Crystal; Symmetry; Theory; Remark; Result
ordered Sn₀.₁Si₀.₉; I-4m2, #119; GFN1-xTB (tight binding); without LO-TO splitting; top zone-centre optical mode 458 cm-1
LiPtIn₂; Fm-3m, #225; DFT (PBEsol); -; "mean density of states in a window of roughly ±0.2 eV centred on EF 0.250 states/eV per atom; average band velocity magnitude at EF 10.91 10⁵ m/s"